Calculated properties

ordered AgAlS0.5Se1.5 (space group No. 5) was studied in r2SCAN, where its average volume per atom equals 24 A^3/atom. Ba3Pb2SnS6 (space group C2) was studied in GAM, where its computed direct band gap equals 2.261 eV. Within PBEsol, BaTe (space group No. 221) (under 1.5 GPa) is found to have a computed direct band gap of 0.871 eV. Within HSE06+D3(BJ), SiO2 (space group No. 72) (under 6 GPa) is found to have a lowest zone-center optical phonon frequency (negative if imaginary) of 250.0 cm^-1. Within HSEsol, rhombohedral KNbO3 (space group No. 160) (uniaxial strain ∥ [1-100]: -1.5%) is found to have a computed direct band gap of 4.343 eV. Within PBEsol, Y3PdAl5 (space group No. 189) is found to have a compression modulus of 90 GPa. zircon (ZrSiO4) ((110) plane strained biaxially by +1.5%) was studied in r2SCAN, where its unit-cell edge length a equals 6.616 Å, its cell length c equals 6.078 Å, its D_calc equals 4.579 g/cm^3, its mean nearest-neighbor separation equals 1.715 Å, its min. O–1NN distance equals 1.631 Å and its maximum first-shell bond length around oxygen equals 1.631 Å. In the lab, unstrained ZrSiO4 (zircon, I41/amd) shows a = 6.6, c = 5.98 Å (single crystal, high (undamaged) zircon) and a density of 4.65 g/cm³ (specific gravity). ordered Al0.25Ga0.75P (space group No. 156) (shear strain of +1.8% between the [0001] and [1-100] directions) was studied in PBEsol (remark: without LO-TO splitting), where its top zone-centre optical mode equals 443 cm^-1. Cs2ScCl5 (space group No. 123) was studied in PET-OMat-S (machine-learned potential), where its elastic stiffness c44 equals 4.40 GPa, its νH equals 0.267, its polycrystalline longitudinal sound velocity equals 2.538 km/s, its polycrystalline transverse sound velocity equals 1.432 km/s and its θD^el equals 141.7 K. Within r2SCAN, antiperovskite Mn4N (uniaxial strain ∥ [001]: +1%) (remark: without LO-TO splitting) is found to have a top zone-centre optical mode of 577 cm^-1. Within r2SCAN+SOC, B-Ta2O5 ((001) plane strained biaxially by -1%) is found to have an E_strain of 2.225 meV/atom and a ⟨σ∥⟩ (tension positive) of -3.007 GPa. Within r2SCAN, Ga6AlAs7 (space group No. 119) is found to have a lowest zone-center optical phonon frequency (negative if imaginary) of 49.91 cm^-1, a directionally averaged lattice thermal conductivity κL at 300 K of 30.99 W m-1 K-1, a phonon thermal conductivity perpendicular to the c-axis at 300 K of 35.84 W m-1 K-1 and an average lattice thermal conductivity of the isotopically pure crystal at 300 K of 31.57 W m-1 K-1.